First-principles data

Calculations on Ca$_3$PdAg (P2$_1$/c, No. 14) with DFT-r2SCAN yield a Drude plasma frequency of 2.76 eV, a root-mean-square Fermi velocity of 3.87 ×10⁵ m/s, a ρλ of 26.6 ×10⁻¹⁶ Ω m², a minimum plasma frequency of 2.45 eV, a Drude plasma energy (maximum over directions) of 2.92 eV and a ρλ product along the best axis of 23.8 ×10⁻¹⁶ Ω m².
Calculations on La2ScS3 (P-3m1) with DFT-r2SCAN yield a partial DOS of La 5d states at E$_F$ per eV and La atom of 0.74, a partial DOS of La 4f states at E$_F$ per eV and La atom of 0.20, a partial DOS of Sc 3d states at E$_F$ per eV and Sc atom of 0.93 and a partial DOS of S 3p states at E$_F$ per eV and S atom of 0.063.
Calculations on La$_6$Ga$_2$C (P2$_1$/c, No. 14) with DFT-r2SCAN yield a ΔE$_f$ of -0.39 eV atom⁻¹.
Calculations on ScAuZn$_3$ (Imm2, No. 44) with DFT-r2SCAN yield a product of resistivity and electron mean free path along the least favourable axis of 15.2 ×10⁻¹⁶ Ω m².
Calculations on MgAuO$_2$ (Cmmm, No. 65) with DFT-r2SCAN yield a ΔE$_f$ of -1.50 eV atom⁻¹.
Calculations on HfRh$_4$Zn$_2$In (P4/mmm, No. 123) with DFT-r2SCAN yield a principal EFG component V$_{zz}$ at the Hf site of 0.63 ×10²¹ V/m², a hafnium electric field gradient (EFG) asymmetry parameter of 0.00, an absolute value of the nuclear quadrupole coupling constant of hafnium of 51.2 MHz, a max. NQR freq. (Hf) of 11.0 MHz, a principal EFG component V$_{zz}$ at the Rh site of -2.82 ×10²¹ V/m² and a rhodium electric field gradient (EFG) asymmetry parameter of 0.53.
Calculations on BaAuH$_2$ (P2$_1$/c, No. 14) with DFT-r2SCAN yield a conduction-band effective mass of 0.86 mₑ.
With DFT-r2SCAN, we obtain for PtCuGa4 (P4/mmm) an absorption cross section per particle volume (C$_{abs}$/V) for a small sphere immersed in water, 400 to 700 nm of 16 μm²/μm³ and an absorption cross section per particle volume (C$_{abs}$/V) for a small sphere immersed in water, 700 to 1350 nm of 2.5 μm²/μm³.
Calculations on Cs3NaIrO6 (R-3c) with r²SCAN shifted to the HSE06 gap yield a long-wavelength limit of the optical refractive index n$_∞$ of 2.31, a high-frequency dielectric constant ε$_∞$ of 5.34, a refractive index n (λ = 589 nm) of 2.14, a double refraction at long wavelengths of 0.031, a Δn(589 nm) of 1.359 and a photon energy at which the direct absorption coefficient reaches 1 μm⁻¹ of 1.36 eV.
With DFT-r2SCAN, we obtain for Y$_5$SiS$_5$ (C2/m, No. 12) an elastic tensor component C$_{11}$ of 136 GPa, an elastic tensor component C$_{12}$ of 25.7 GPa, an elastic tensor component C$_{13}$ of 41.8 GPa, an elastic tensor component C$_{22}$ of 190 GPa, an elastic tensor component C$_{23}$ of 26.6 GPa and an elastic tensor component C$_{33}$ of 151 GPa.
With DFT-r2SCAN, we obtain for CaSiN$_2$ (calcium silicon nitride) (I$\bar{4}$2d, No. 122) an energy above the ground-state hull of 17 meV per atom, a cohesive energy of 5.51 eV atom⁻¹ and a crystal density of 3.33 g/cm3.
Calculations on Cs3Pb2NpTe6 (C2/m) with r²SCAN+rVV10 yield a shortest Np–Te bond length of 3.02 Å, a shortest Pb–Te bond length of 3.24 Å and a shortest Cs–Te bond length of 3.75 Å.